First-principles data

In the lab, KCoO2 (tetragonal, P4/nmm) shows a density of 3.65 g/cm³ (powder, directly measured, not X-ray density). When orthorhombic KCoO2 (Pca21, orthorhombic) is calculated with r²SCAN+U, the D_calc is 3.47 g/cc.
We ran r²SCAN+rVV10 on monoclinic Ca2BCN (Cm, monoclinic) and found that its D_calc is 2.73 g/cc, its E_compound − E_competing phases is -33 meV per atom and its E_coh per atom is 5.47 eV atom⁻¹.
We ran r²SCAN on hexagonal LaNi3Cu2 (P6/mmm, hexagonal) and found that its D_calc is 8.47 g/cc, its E_compound − E_competing phases is 1 meV per atom, its E_coh per atom is 4.50 eV atom⁻¹ and its electronic density of states at the Fermi level N(EF) is 0.57 per eV per atom.
As measured, FeAsSe (arsenopyrite type, P21/c) has a density of 7.24 g/cm³ (298 K, X-ray density). We ran r²SCAN on cubic FeAsSe (P213, cubic) and found that its D_calc is 6.94 g/cc and its E_coh per atom is 3.52 eV atom⁻¹.